Computed values

initially clean Si(100)-p(2×2) buckled-dimer surface with F at a coverage of 13.5 × 10¹⁴ cm⁻², one impact of a neutral 25 eV Kr atom, at normal incidence onto a 0 K slab, aimed 0.1 Å from the highest Si, flight line 1.30 Å from F (height 0.8 Å above the top) and 1.50 Å from F (height 0.6 Å above the top); r²SCAN molecular dynamics (remark: not checked against measurements; the slab is thin for this impact; one trajectory, not a mean); number of the slab's bonds left broken (between the atoms that remain, after relaxing): 7; number of new bonds in the slab (between the atoms that remain, after relaxing): 9
(2×1) O overlayer of 0.5 ML coverage on Mo(110), O in threefold hollows, one impact of a neutral 50 eV Ar atom, incident along the normal, on a line that passes 0.97 Å from Mo 0.1 Å below the top and 1.70 Å from Mo at the top, slab at 0 K; PBEsol molecular dynamics (remark: not checked against measurements; one trajectory, not a mean); number of the slab's bonds left broken (between the atoms that remain, after relaxing): 3; number of new bonds in the slab (between the atoms that remain, after relaxing): 3
β-Si3N4(0001) with 6.0 F per nm² and 6.0 NH per nm², one impact of a neutral 25 eV Ar atom, incidence normal to the surface, impact site 0.1 Å from the uppermost Si atom, passing 0.93 Å from F sitting 1.1 Å above the top and 0.10 Å from Si sitting 0.1 Å below the top, target at 0 K; r²SCAN molecular dynamics (remark: not checked against measurements; one trajectory, not a mean); number of the slab's bonds left broken: 0.00
initially bare W(110), after adding 14.2 F per nm², one impact of a neutral 25 eV Ar atom, incident along the normal, aimed at a point 0.1 Å from the highest W atom, on a line that passes 1.27 Å from F 1.6 Å above the top and 1.48 Å from F 1.6 Å above the top, slab at 0 K; r²SCAN molecular dynamics (remark: not checked against measurements; one trajectory, not a mean); number of the slab's bonds left broken (between the atoms that remain, after relaxing): 1; number of new bonds in the slab (between the atoms that remain, after relaxing): 0.00
fluorinated monoclinic HfO2(-111) at a coverage of 18.3 F nm⁻², one impact of a neutral 50 eV Ar atom, normal incidence (polar angle 0°), impact parameter 0.1 Å to the highest atom (F), 0.08 Å to F 1.8 Å above the top and 0.69 Å to Hf at the top, slab temperature 0 K; r²SCAN molecular dynamics (remark: not checked against measurements; one trajectory, not a mean); number of the slab's bonds left broken (between the atoms that remain, after relaxing): 7; number of new bonds in the slab (between the atoms that remain, after relaxing): 8